DFT results

Within vdW-DF3-opt2, substitutional tellurium on the antimony site (TeSb) in Cu3SbS4 in Pmn21, No. 31 (site fraction 1/4) (remark: doubtful: it includes the strain energy of another functional's geometry) is found to have a substitution energy of 0.7 eV.

Substitutional magnesium on the barium site (MgBa) (site 1 of 2) in BaTiO3 (barium titanate) in C2221, No. 20 (site fraction 1/6) was studied in DFT (PBEsol), where its substitution energy equals 2.4 eV.

Within r2SCAN meta-GGA, substitutional gallium on the aluminum site (GaAl) (next to 6 Al, 4 Ni and 4 Ru) in RuRhNiAl3 in P4mm, No. 99 (site fraction 1/12) is found to have a substitution energy of 0.7 eV.

Substitutional phosphorus on the nitrogen site (PN) in Ba2NH (barium nitride hydride) in R3m, No. 160 (site fraction 1/7) was studied in BLYP (remark: doubtful: it includes the strain energy of another functional's geometry), where its substitution energy equals -0.3 eV.

Within DFT (PBEsol), substitutional strontium on the titanium site (SrTi) in tetragonal lead titanate in P4mm, No. 99 (site fraction 1/8) is found to have a substitution energy of 5.4 eV.

Within r²SCAN+rVV10+SOC, substitutional tantalum on the antimony site (TaSb) (next to 6 Se) in Sb2Se2Te in R3m, No. 160 (site fraction 1/14) is found to have a substitution energy of -0.4 eV.

Within r2SCAN meta-GGA, substitutional niobium on the titanium site (NbTi) in TiCoPtAl in I-4m2, No. 119 (site fraction 1/8) (remark: doubtful: it includes the strain energy of another functional's geometry) is found to have a substitution energy of 1.3 eV.

Within DFT (PBEsol), substitutional chlorine on the phosphorus site (ClP) in TiPt5P in P4/mmm, No. 123 (site fraction 1/4) is found to have a substitution energy of 3.9 eV.

Substitutional vanadium on the chromium site (6-fold site) in η-Nb3Cr3C (site fraction 1/12) was studied in r2SCAN meta-GGA, where its substitution energy equals -0.5 eV.

Substitutional gold on the titanium site (AuTi) in Ti2C (dititanium carbide) in I41/amd, No. 141 (site fraction 1/16) was studied in DFT (PBEsol), where its substitution energy equals 2.6 eV.

Within rev-vdW-DF2, substitutional antimony on the sulfur site (SbS) in Na2Al2SSe3 in C2, No. 5 (site fraction 1/6) (remark: doubtful: it includes the strain energy of another functional's geometry) is found to have a substitution energy of 3.4 eV.

Substitutional bromine on the selenium site (BrSe) (site 2 of 2) in Mo4SSe2Te5 in Cm, No. 8 (site fraction 1/4) was studied in optB88-vdW (remark: doubtful: it includes the strain energy of another functional's geometry), where its substitution energy equals 0.7 eV.

Substitutional platinum on the iron site (PtFe) in NbFeNiGa in I-4m2, No. 119 (site fraction 1/8) was studied in HSE06 hybrid DFT, where its substitution energy equals -1.7 eV.

Within HSE06 hybrid DFT, substitutional tin on the aluminum site (SnAl) in L21 NbRu2Al (site fraction 1/8) is found to have a substitution energy of 1.9 eV.

Within PET-MAD-S 1.6 (machine-learned potential), La substituting for Y (14-fold site) in Y4RuPt3 in P4/mmm (1 in 16) is found to have a substitution energy of 0.5 eV.

Substitutional platinum on the silver site (PtAg) (site 1 of 2) in Pd12Ag3Ga in P4/mmm, No. 123 (site fraction 1/6) was studied in PET-OMat-S (machine-learned potential), where its substitution energy equals 0.0 eV.